When a Ni2B(001) slab (Pnma, orthorhombic) (12.5 Å film) is calculated with HSE12 (remark: doubtful: it includes the strain energy of another functional's geometry), the surface energy is 2.16 J/m2.